compound & space group & functional & remark & result \\
\hline
α-TiNBr & Pmmn & r2SCAN+rVV10 & - & elastic constant C44 13.8 GPa; elastic constant C55 15.1 GPa; elastic constant C66 89.0 GPa \\
LiNbAs₂O₇ & P1 & r2SCAN meta-GGA & - & number of electrons in occupied 4d states per Nb atom 2.6; occupied Nb 4d band centre relative to the VBM -3.69 eV; number of electrons in occupied 4s states per As atom 0.9; occupied As 4s band centre relative to the VBM -7.16 eV; number of electrons in occupied 4p states per As atom 1.4; occupied As 4p band centre relative to the VBM -4.36 eV \\
CaGe2S4 & Pnma & r2SCAN meta-GGA & - & dNN(Ge–S) 2.20 Å; dNN(Ca–S) 2.80 Å \\
La₂GaAs & Cmcm & r2SCAN+rVV10 & - & enthalpy of formation -1.2 eV/atom \\
NiIrZn₂ & P4/mmm & r2SCAN meta-GGA & - & computed band gap 0.0 eV \\
C₆H₈O₂ & C2/m & r2SCAN+rVV10 & - & mean Bader charge on carbon atoms 0.29 e; mean Bader charge on hydrogen atoms 0.05 e; mean Bader charge on oxygen atoms -1.07 e \\
Y2RhPd3Ga4 & P-4m2 & r2SCAN meta-GGA & - & plasma energy ħω_p 4.75 eV; Fermi velocity vF (rms) 5.06 ×10⁵ m/s; ρλ 12.4 ×10⁻¹⁶ Ω m²; smallest intraband plasma frequency 3.96 eV; ωp,max 5.10 eV; ρλ product along the best axis 10.6 ×10⁻¹⁶ Ω m² \\
Rb₂VI₂Cl₄ & I4/mmm & HSE06 hybrid DFT & - & computed minimum vertical gap between the valence and conduction bands 1.45 eV \\
HfZr₅Rh₆ & C2/m & r2SCAN meta-GGA & metallic, and in good metals electrons carry most of the heat & B/G 2.97; longitudinal speed of sound 5.14 km s⁻¹; transverse speed of sound 2.48 km s⁻¹; Debye sound velocity vD 2.78 km s⁻¹; θ_Debye 317 K; minimum phonon thermal conductivity 0.82 W/(m K) \\
Ca₂CrNbO₆ & I4/m & HSE06 hybrid DFT & - & computed band gap 3.6 eV \\
MgSi & P2₁/m & r2SCAN meta-GGA & - & abs. cross section per particle volume (small sphere in water, 400–700 nm) 8.2 μm²/μm³; abs. cross section per particle volume (small sphere in water, 700–1350 nm) 3.4 μm²/μm³ \\
YbCdGe & P6̄2m & r2SCAN meta-GGA & - & imaginary part of the dielectric constant due to interband transitions at 0.5 eV 34; imaginary part of the dielectric constant due to interband transitions at 0.75 eV 39; imaginary part of the dielectric constant due to interband transitions at 1 eV 18; imaginary part of the dielectric constant due to interband transitions at 1.25 eV 16; imaginary part of the dielectric constant due to interband transitions at 1.5 eV 15; imaginary part of the dielectric constant due to interband transitions at 2 eV 31 \\
ScHf3Zr2N6 & C2/m & r2SCAN meta-GGA & - & real part of the relative permittivity at 633 nm -13; imaginary permittivity ε″ at 633 nm 2.8 \\
Fe₈Sn₂B₃ & Pmmn & r2SCAN meta-GGA & - & DOS at the Fermi level (SOC included) 0.49 per eV per atom \\
Tl₂Cu₂PuS₄ & C2/m & r2SCAN meta-GGA & - & total magnetic moment per atom 0.0 μB/atom \\
Pd₁₄CuBi & Amm2 & r2SCAN meta-GGA & - & total spin moment (SOC included) 2.08 μB per formula unit \\